DFT results

low-density amorphous InGaZnO4 (5.53 g/cm³), Zn atom (bonded to 5 O; 3.85 Å from the defect) at interstitial H (charge +1; as a hydroxyl; nearest metals In at 2.6 Å, In at 2.7 Å, Zn at 2.8 Å, Zn at 3.0 Å and In at 3.1 Å) by r2SCAN (remark: such values missed their lab check; a learned potential made the glass) -> QCC C_Q for Zn-67 -15.2 MHz, EFG asymmetry parameter η 0.77
non-crystalline In–Ga–Zn oxide with [In]:[Ga]:[Zn] = 3:1:2, Zn atom (bonded to 5 O at 1.95 to 2.12 Å), quenched sample no. 4, free of defects by r2SCAN (remark: such values missed their lab check; a learned potential made the glass) -> QCC C_Q for Zn-67 -19.1 MHz, EFG asymmetry parameter η 0.24
non-crystalline In–Ga–Zn oxide with [In]:[Ga]:[Zn] = 2:1:1, Zn atom (neighbours O at 1.95, 1.99 and 2.07 Å; H at 1.61 Å; nearest metal Zn at 2.79 Å; 1.61 Å from the defect) at interstitial H (charge -1; as H on metal; nearest metals Zn at 1.6 Å, In at 2.1 Å, Ga at 2.7 Å, Zn at 2.8 Å and In at 3.2 Å) by r2SCAN (remark: such values missed their lab check; a learned potential made the glass; usually not the lowest form at this charge) -> QCC C_Q for Zn-67 22.7 MHz, EFG asymmetry parameter η 0.18
amorphous In-Zn oxide (In:Zn = 1:1), Zn atom (bonded to 4 O at 1.89 to 1.98 Å), defect-free, quenched sample 2 by HSE06 on r2SCAN geometries (remark: such values missed their lab check; a learned potential made the glass) -> QCC C_Q for Zn-67 -16.2 MHz